First-principles data

| compound | symmetry | system | theory | result |
|---|---|---|---|---|
| LaYAu2Bi4 | P4mm, no. 99 | +1% uniaxial strain along [100] | PET-OMat-S (machine-learned potential) | E(ε) − E(0) 0.458 meV atom⁻¹; axial stress under uniaxial loading (tensile positive) 0.504 GPa |
| CdF2 | - | ultrathin sheet, +1.6% uniaxial strain along a shortest lattice vector | r²SCAN | valence band maximum below the vacuum level 9.10 eV |